Calculated properties

According to r2SCAN, CuHf₂BaP₄ (space group Cmcm, orthorhombic) has a reflectance (450 nm) of 45 %, a reflectance (550 nm) of 45 %, a reflectance (633 nm) of 44 % and a reflectance (650 nm) of 44 %. According to r2SCAN+U, CoMgO₃ (space group Pnma, orthorhombic) has an electrons per atom (filled shells, Co 3d) of 6.9, a band centre from the valence band top (filled shells, Co 3d) of -3.67 eV, an electrons per atom (filled shells, O 2p) of 5.1 and a band centre from the valence band top (filled shells, O 2p) of -2.94 eV. At the r2SCAN level, Cu₄Ca₃Si₄ (space group Immm, orthorhombic) shows a mean Bader basin volume (Ca) of 12.7 Å³, a mean Bader basin volume (Cu) of 15.7 Å³ and a mean Bader basin volume (Si) of 22.1 Å³. At the r2SCAN level, SrRaN₄ (space group C2, monoclinic) shows a states at the Fermi level of 0.25 per eV per atom. At the r2SCAN+rVV10 level, C7H7Cl5Ru (space group P-1) shows a mean Bader charge (Ru) of 1.00 e, a mean Bader charge (C) of -0.03 e, a mean Bader charge (H) of 0.13 e and a mean Bader charge (Cl) of -0.34 e. At the r2SCAN level, GaCuLa (space group P6₃/mmc, hexagonal) shows a reflectance (450 nm) of 41 %, a reflectance (550 nm) of 40 %, a reflectance (633 nm) of 53 % and a reflectance (650 nm) of 57 %. According to r2SCAN+rVV10, HfTe2 (space group P63mc) has an interband ε2 (0.5 eV) of 0.02, an interband ε2 (0.75 eV) of 0.15, an interband ε2 (1 eV) of 6.6, an interband ε2 (1.25 eV) of 12, an interband ε2 (1.5 eV) of 28 and an interband ε2 (2 eV) of 11. At the r2SCAN level, Ba6AmCl2F12 (space group P-6) shows a site moments (Am) of 6.19 μB. At the r2SCAN level, Mo₆NbTa₅ (space group Immm, orthorhombic) shows a mean Bader basin volume (Ta) of 15.6 Å³, a mean Bader basin volume (Nb) of 14.7 Å³ and a mean Bader basin volume (Mo) of 17.8 Å³. According to r2SCAN, PdRu₂Nb (space group P4/mmm, tetragonal) has a formation energy of -0.23 eV/atom. At the r2SCAN+rVV10 level, C13H8BrClFNO (space group P-1) shows a nearest neighbours (H–O) of 1.03 Å, a nearest neighbours (C–H) of 1.08 Å, a nearest neighbours (C–N) of 1.29 Å, a nearest neighbours (C–O) of 1.33 Å, a nearest neighbours (C–F) of 1.35 Å and a nearest neighbours (C–C) of 1.38 Å. According to r2SCAN, Ga₂Cu₂Sr (space group P4/nmm, tetragonal) has a nearest neighbours (Cu–Ga) of 2.46 Å and a nearest neighbours (Sr–Cu) of 3.28 Å. According to r2SCAN+rVV10, AuTl₂Cl₄ (space group P4/mmm, tetragonal) has a band centre from the valence band top (filled shells, Cl 3p) of -3.06 eV. At the r2SCAN level, Cd₄Rb₃F₁₂ (space group Im3̄m, cubic) shows a plasma frequency of 1.81 eV, a rms Fermi velocity of 2.63 ×10⁵ m/s and a resistivity times mean free path of 39.9 ×10⁻¹⁶ Ω m². At the r2SCAN level, Ni₂Sc₅Te₂ (space group Pnma, orthorhombic) shows a calculated band gap with spin-orbit coupling of 0.00 eV. According to r2SCAN, Co₂Sr₅N₄ (space group P4/ncc, tetragonal) has an electrons per atom (filled shells, Co 3d) of 7.6, a band centre from the valence band top (filled shells, Co 3d) of -1.72 eV, an electrons per atom (filled shells, N 2p) of 4.7 and a band centre from the valence band top (filled shells, N 2p) of -2.20 eV. According to r2SCAN+rVV10, C18H14FN3O2S2 (space group P-1) has a mean Bader charge (C) of 0.24 e, a mean Bader charge (H) of 0.08 e, a mean Bader charge (O) of -1.19 e, a mean Bader charge (N) of -0.93 e, a mean Bader charge (S) of 0.19 e and a mean Bader charge (F) of -0.70 e. According to HSE06, Nd3FeO6 (space group Cmc21) (remark: 4f levels left out) has a calculated band gap of 4.27 eV. At the r2SCAN level, Os₂GdNdP₂O₂ (space group P4mm, tetragonal) shows a formation energy of -2.02 eV/atom. According to r2SCAN, IrVZr (space group Imma, orthorhombic) has an elastic constant (C11) of 296 GPa, an elastic constant (C12) of 122 GPa, an elastic constant (C13) of 209 GPa, an elastic constant (C22) of 423 GPa, an elastic constant (C23) of 128 GPa and an elastic constant (C33) of 317 GPa. According to r2SCAN, TiMoSn (space group I4/mmm) has a mean Bader charge (Ti) of 1.11 e, a mean Bader charge (Mo) of -0.56 e and a mean Bader charge (Sn) of -0.55 e. At the r2SCAN+rVV10 level, Y₅Te₅S₂ (space group C2/m, monoclinic) shows a states at the Fermi level of 0.16 per eV per atom. At the r2SCAN level, Mo₅Ta (space group P4/mmm, tetragonal) shows a calculated band gap with spin-orbit coupling of 0.00 eV. At the r2SCAN+rVV10 level, CaTlRb₂Br₅ (space group P4/mmm, tetragonal) shows a formation energy of -1.80 eV/atom.